[PBEsol on HSE06 geometries] beta-Si3N4, interstitial hydrogen atom neighboring an interstitial hydrogen atom, charge -1, spin 1/2, about Cs symmetry, nucleus: N with 3 Si at 1.71 to 1.75 Å, 1.75 Å from the atom with the most spin, mean of 2 alike, the lower in isotropic coupling's size of 2 such (remark: this charge is never the stable one): ¹⁴N Fermi contact hyperfine constant = 9.65 MHz, nitrogen-14 anisotropic hyperfine parameter (A∥ − a)/2 = 0.99 MHz, ¹⁴N NQCC = -2.16 MHz, Voronoi spin population of the atom = 0.036 electrons
[PBEsol on HSE06 geometries] wurtzite GaN (space group P63mc), Fe on Ga's site next to a vacancy of N, charge +3, spin 5/2, about C3v symmetry, nucleus: N with 4 Ga at 1.99 to 2.08 Å and 1 Fe at 2.33 Å, 2.33 Å from the atom with the most spin: ¹⁴N Fermi contact hyperfine constant = 5.73 MHz, nitrogen-14 anisotropic hyperfine parameter (A∥ − a)/2 = 1.16 MHz, ¹⁴N NQCC = 1.01 MHz, Voronoi spin population of the atom = 0.143 electrons